Calculated properties

| Formula | Symmetry | System | Method | Remark | Result |
|---|---|---|---|---|---|
| rhombohedral magnesium hexafluorogermanate | R-3, No. 148 | - | hybrid DFT (HSE06) | - | calculated min. direct gap 8.73 eV |
| tetragonal Sn2GeSi | I-42d, No. 122 | point defect Mg_i | DFT (r2SCAN) | sensitive to the k-mesh, may include the filling of a band | binding energy for single-Mg insertion -1.66 eV; single-Mg insertion potential -0.83 V |
| cubic Cu6InO8(110) | Fm-3m, No. 225 | - | DFT (r2SCAN) | - | surface energy γ 0.9 J m-2 |
| monoclinic Tl2CdTe2 | C2/c, No. 15 | spin-paired calculation | DFT (r2SCAN) | - | density 7.17 g/cm³; cohesive energy per atom 2.36 eV atom⁻¹ |
| tetragonal Sc5Ga2Sb(102) | I4/mcm, No. 140 | - | r2SCAN+rVV10 | - | vacuum work function 3.7 eV |
| TlScZrSe5 | Cmcm | Zr on Sc's site | a hydrogen-like model (on r2SCAN+rVV10's band mass) | a hydrogen-like estimate | depth of the defect donor level from the conduction band edge (HSE06 hybrid functional) 0.03 eV; deepest defect energy level above the VBM or below the CBM, whichever is closer (DFT-HSE06) 0.03 eV |
| monoclinic Zr8O2N3(100) | C2/m, No. 12 | - | DFT (r2SCAN) | on (100), next to Zr | r2SCAN dissociative adsorption energy of H2 (adjacent fragments) -2.34 eV |
| MnFeSi2 | P21 | - | DFT (r2SCAN) | - | magnetic moment 0.8 μB/atom |
| FeTi2O5 | Cmcm | - | hybrid DFT (HSE06) | - | largest atomic magnetic moment 3.41 Bohr magnetons; net magnetization 0.00 T; ferromagnetic stabilization energy relative to the lowest competing magnetic order -15 meV per magnetic atom |
| PbFCl-type CaBrF | P4/nmm | - | DFT (r2SCAN) | - | shear modulus μ 18 GPa; E-modulus 44 GPa |
| rhombohedral La2MgVO6 | R-3, No. 148 | - | DFT (r2SCAN) | the magnetic order is undecided | magnetic moment 0.1 μB/atom |
| tetragonal Ta4FeCu(001) | P4/mcc, No. 124 | - | DFT (r2SCAN) | - | vacuum work function 4.3 eV |
| trigonal Pb2SeBr2 | P-3m1, No. 164 | - | hybrid DFT (HSE06) | - | calculated min. direct gap 2.00 eV |
| cubic La3BiO6 | I213, No. 199 | - | DFT (r2SCAN) | - | heat of formation -3.1 eV atom⁻¹ |
| monoclinic Sc6Se2S | P21/c, No. 14 | - | DFT (r2SCAN) | - | density 4.06 g/cm³; decomposition energy ΔEd (compound minus competing phases) 64 meV atom⁻¹; cohesive energy per atom 4.82 eV atom⁻¹; DOS(EF) 0.69 per eV per atom |
| Gd2S3-type yttrium sesquioxide | Pnma, No. 62 | point defect Cu_Y | the study of a defect (r2SCAN, against HSE06's band edges) | - | formation energy of the defect with the Fermi level at mid-gap, under growth conditions that favour it 1.47 eV |
| monoclinic MgZr5N6(131) | C2/m, No. 12 | - | the study of adsorption in HSE06+D4 (starting from r2SCAN's structures) | - | adsorption energy ΔE_H calculated with HSE06+D4 -0.28 eV; adsorption energy ΔE_S calculated with HSE06+D4 -1.58 eV; HSE06+D4 adsorption energy difference (H minus S) 1.30 eV |
| CsCl-type TmCd | Pm-3m | (110) surface | DFT (r2SCAN) | - | surface energy γ 1.1 J m-2 |
| cubic CdZn2 | Fm-3m, No. 225 | - | DFT (r2SCAN) | - | density 6.78 g/cm³; cohesive energy per atom 1.11 eV atom⁻¹; DOS(EF) 0.334 per eV per atom |
| hexagonal Co2CuSnGe | P-6m2, No. 187 | - | r2SCAN+rVV10 | - | magnetic moment 0.0 μB/atom |
| rhombohedral Fe8Al3 | R-3m, No. 166 | - | DFT (r2SCAN) | - | magnetic moment 1.8 μB/atom |
| monoclinic strontium orthoborate | C2/m, No. 12 | - | an estimate of Eu²⁺'s light (r2SCAN+U ΔSCF and a learned potential's force constants, scaled to measurement) | - | estimated Eem(Eu²⁺, 5d → 4f) 1.49 eV |
| FeB-type YPt | - | - | r2SCAN+rVV10 | - | K0 114 GPa |
| monoclinic FeTa2S6 | C2/m, No. 12 | - | r2SCAN+U+rVV10 | the magnetic order is undecided | magnetic moment 0.0 μB/atom |